Simulation summary

At the vdW-DF-cx level, monoclinic Pt4SSe4Te3 (Cm, No. 8) (biaxially strained by +1.2% in the (001) plane) shows a density of states within about 0.4 eV of the Fermi energy of 0.295 states/eV per atom.
At the PBE level, Si2Bi2O (I4/mmm) shows a bulk modulus B of 38 GPa.
According to HSE06, a 2D sheet of Sc2SeTe2 (in-plane uniaxial ε = +2.4%, ⊥ shortest lattice translation, other dimensions kept constant) has a theoretical direct band gap of 1.902 eV.
According to PET-OMAD-S+D3(BJ) (machine-learned potential), orthorhombic In4PAs3 (Cmm2, No. 35) (biaxially strained by +2.4% in the (100) plane) has an atomic volume of 27 Å³ per atom.
At the rVV10 level, InGa3N3Sb (P3m1) (-1.6% biaxial strain in the (0001) plane) shows a density of states within about 0.2 eV of the Fermi energy of 0.132 states/eV per atom, a strain energy per atom of 7.732 meV per atom and a mean in-plane stress (negative in compression) of -4.687 GPa.
At the PBE level, a 2D sheet of NiSnO2Cl2 (-0.75% uniaxial strain along the shortest lattice vector) (remark: doubtful: the k-mesh, or the interpolation on it, may be too coarse) shows a magnetic moment per atom of 0.3 μB per atom.
At the MACE-MPA-0 (machine-learned potential) level, tetragonal strontium ruthenium zirconium oxide (Sr2RuZrO6) (P4/mmm, No. 123) shows a bulk modulus B of 156 GPa.
At the PBE level, tetragonal tungsten chromium aluminum nitride (W2CrAlN2) (P4mm, No. 99) shows a density of states within about 0.2 eV of the Fermi energy of 0.605 states/eV per atom.
According to SevenNet-l3i5 (machine-learned potential), monoclinic copper indium aluminum oxide (CuIn2Al3O8) (Cm, No. 8) (biaxially strained by +1.6% in the (001) plane) has an atomic volume of 12 Å³ per atom.
According to r²SCAN+SOC, Hf3W3C5 (Cm) (+1.5% biaxial strain in the (001) plane, other dimensions held) has a density of states within about 0.4 eV of the Fermi energy of 0.359 states/eV per atom.
According to LDA, Hf2Si3C5 (P3m1) has an electron effective mass of 0.71 m0.
According to EAM (force field), tetragonal NiAg3 intermetallic (P4/mmm, No. 123) (under uniaxial strain of -1.5% in the [110] direction, other dimensions fixed) has a strain energy per atom of 1.629 meV per atom and a σ_uniaxial (tensile > 0) of -2.216 GPa.